With r²SCAN+rVV10, we obtain for a Si atom (in SiH2; bonded to 2 H, and to 3 W of the surface) of reacted SiH3Cl (split into SiH3 (on W) and Cl (on W)) on bare W(110) (coverage 0.88 per nm²) (remark: other products may be lower) a shortest bond length Si-H of 1.48 Å, a longest bond length Si-H of 1.68 Å, a shortest bond length Si-W (to the surface) of 2.49 Å, a longest bond length Si-W (to the surface) of 2.56 Å and a height above the adsorbate-free surface's top heavy atom of 1.9 Å. Calculations on a vacancy–hafnium defect pair (Vac_N–Hf_Al) in w-AlN (spin magnetic moments of 0 and 1 μB in charge states +2 and +1, respectively) with r2SCAN meta-GGA (remark: the pair isn't bound at some charges; such barriers missed their lab check, and real ones can be far lower) yield a Marcus capture barrier (electron capture at charge +2) of 1.34 eV, a classical capture barrier from the configuration-coordinate curves (hole capture at charge +1) of 0.96 eV and a Marcus capture barrier (hole capture at charge +1) of 0.83 eV. With r²SCAN ΔSCF on r²SCAN+rVV10 geometries, we obtain for a Cr atom (bonded to 6 C, and to 3 Ru of the surface) of intact adsorbed Cr(CO)6 on clean Ru(0001) (adsorbate coverage of 0.99 per nm²) (remark: its lab check passed, but had no case like this; its calibration, in a metal, may not carry over; at best metastable, as a reacted form is lower; less sure for a transition metal in a compound) a core-level Cr 2p3/2 binding energy (from the Fermi level, calibrated to one measured line) of 574.29 eV. Calculations on copper incorporated on the silicon sublattice in 3C-SiC (3C phase, S = 1/2 center with net charge -2 e, local symmetry close to C1) with PBEsol on HSE06 geometries yield a net spin on all the C atoms of 0.65 electrons, a net spin on all the Cu atoms of 0.30 electrons and a net spin on all the Si atoms of 0.04 electrons. Calculations on dissolved Fe in Ta4N5 [I4/m] (rich limits set by the pure elements or spontaneous vacancies, ignoring other compounds) with optB86b-vdW on r²SCAN geometries (remark: not checked against measurements; this route is in doubt) yield an equilibrium activation energy of diffusion as an interstitial, from its most stable site (Ta-rich) of 5.39 eV and an equilibrium activation energy of diffusion as an interstitial, from its most stable site (N-rich) of 6.17 eV. Calculations on an O atom (bonded to 1 In and 2 Ga; 3.69 Å from the defect) at interstitial H (charge -1; as a hydroxyl; nearest metals Ga at 2.5 Å, In at 2.7 Å, Ga at 2.8 Å, Ga at 3.0 Å and In at 3.1 Å) in amorphous In-Ga oxide (In:Ga = 1:2) with LAK on r²SCAN geometries (remark: such values missed their lab check; a learned potential made the glass; metals trap two of the electrons, and in HSE06 such forms are almost never as stable as charge +1) yield a quadrupole coupling C_Q of ¹⁷O of 5.01 MHz. With ωB97M-V//ωB97X-D3(BJ), we obtain for the gas-phase dissociation Ru(CO)2(tBu-dad) → Ru(CO)2 + tBu-dad (tBu-dad: 1,4-di-tert-butyl-1,4-diazabutadiene) (remark: not checked against measurements; a ground state's spin is unsure) a bond dissociation energy at 0 K of 2.76 eV. With HSE06 hybrid DFT, we obtain for a hydrogen–tin defect pair (H_i–Sn_C) in diamond (C) (spin magnetic moments of 0 and 1 μB in charge states +1 and 0, respectively) (remark: the pair isn't bound at some charges; such energies were too low in their lab check) a vertical emission energy if radiative (electron capture at charge +1) of 1.79 eV, a vertical photoionization energy (electron release from charge 0) of 4.16 eV, a vertical emission energy if radiative (hole capture at charge 0) of 1.14 eV and a vertical photoionization energy (hole release from charge +1) of 3.50 eV. With a mean-field microkinetic model on rev-vdW-DF2 (worse than guessing on published processes), we obtain for thermal atomic layer deposition of NiAl from Ni(CO)4 followed by Al(CH3)3 on the Al-terminated NiAl(100) surface (doses: 10 Pa for 2 s then 100 Pa for 10 s, with 5 s purges) (remark: this model missed its lab check; growth from the precursor alone may be false; the model has no sink for the precursor's carbon, so any that stays limits growth; saturation is unsure, as dense layers rebuild the surface; no growth of NiAl, with solid C favoured; that may be false, as this functional puts deposition too far uphill) a net Al growth per cycle (200 °C) of 0.0055 atoms/nm² and a net Ni growth per cycle (200 °C) of 0.00 atoms/nm². With r2SCAN meta-GGA, we obtain for a Zn atom (bonded to 5 O; to 4 O without the defect; 2.49 Å from the defect) at interstitial H (charge -1; as a hydroxyl; nearest metals Zn at 2.5 Å, Zn at 2.6 Å, Ga at 2.7 Å, Zn at 2.7 Å and Ga at 2.7 Å) in amorphous GaZnO_x (Ga/Zn = 1/2) (remark: not checked against measurements; a learned potential made the glass; metals trap two of the electrons, and in HSE06 such forms are almost never as stable as charge +1; includes a lasting rearrangement of the glass; without the cell's charged background, about 0.2 eV higher per unit of positive charge; with the core hole its sign may differ) an initial-state Zn 1s binding-energy shift (relative to its element's mean in the defect-free film) of 0.08 eV and an initial-state Zn 1s binding-energy shift (relative to the same atom without the defect) of 0.04 eV. With r²SCAN+rVV10, we obtain for the ligand transfer F* + SiBr4 → Br* + SiFBr3, which hands Br to a top Hf atom (originally bonded to 6 F) on HfF4(100) (A = 1.52 nm² per surface cell) a Bader charge of the reacting Hf atom at the transition state of 2.86 e, a Bader charge of the reacting F atom at the transition state of -0.85 e, a Bader charge of the reacting Si atom at the transition state of 2.70 e and a Bader charge of the reacting Br atom at the transition state of -0.56 e. With HSE06 hybrid DFT, we obtain for interstitial H near the Si(001)/Si3N4 interface (d = 1.5 Å from interface 2 into the a-Si3N4, q = +1: bonded to 1 N, q = -1: bonded to 1 Si, Fermi level at the valence-band maximum of Si, relative to H2 molecules) (remark: one site in one model; its depth differs with its charge; not checked against measurements) a formation energy (charge -1) of 1.46 eV.